Simulation summary

Q: What does ωB97X-D3(BJ) give for the gas-phase reaction HfCpCl3 + Si(OH)3(Si(OH)3) → Hf(Si(OH)3)CpCl2 + SiCl(OH)3 (second reactant: a molecular model of an oxygen vacancy, which is an Si-Si bond; surface modeled: silica)?
A: The reacting Hf-Cl bond length in reactant 1 is 2.35 Å, the Hf–Cl Mayer bond order in the first reactant (reacting bond) is 1.10, the first reactant's Hirshfeld charge on hafnium is 0.56 e, the length of the reacting Si–Si bond in the second reactant is 2.32 Å, the second-reactant Si–Si Mayer bond order for the bond that reacts is 0.88 and the second reactant's Hirshfeld charge on the reaction-site silicon atom is 0.42 e.

Task: estimate the PW6B95-D3(BJ)//ωB97X-D3(BJ) result for the formation of Ir(SiH₃)₂(acac)(cod) from Ir(acac)(cod) and Si₂H₆ by gas-phase oxidative addition (acac: acetylacetonate, cod: 1,5-cyclooctadiene) (remark: the same calculation in ωB97M-V missed its lab check on activation energies).
Answer: activation enthalpy ΔH‡ at 298 K for the singlet pathway from isolated reactants 30.3 kJ/mol

Q: What does HISS give for a Si DB (Ge, O and Si back bonds) + S near the interface of HfO₂/SiO₂ with Si₀.₇₅Ge₀.₂₅(001) pseudomorphic to Si (d = 0.6 Å into Si₀.₇₅Ge₀.₂₅, measured from interface 1 (SiO₂ on the upper (001) face of Si₀.₇₅Ge₀.₂₅)) (remark: one site in one model; the site was built around H, so may be tight; a lower structure may be missing; not checked against measurements)?
A: The binding energy of S relative to a free S atom (positive if bound), charge state 0 before and after binding is 3.35 eV, the binding energy of S relative to a free S atom (positive if bound), charge state -1 before and after binding is 4.40 eV, the sulfur binding energy referenced to the isolated atom (Fermi energy at the center of the Si₀.₇₅Ge₀.₂₅ bandgap, positive if favorable) is 3.55 eV and the energy cost of removing the bound S as a free atom with EF at the conduction band edge of Si₀.₇₅Ge₀.₂₅ is 4.13 eV.

Q: What does RPBE + defect scattering theory give for the Re_Cu defect in Cu (Fm-3m, #225)?
A: The dilute-limit defect resistivity per at.% is 16.9 μΩ cm per at.%.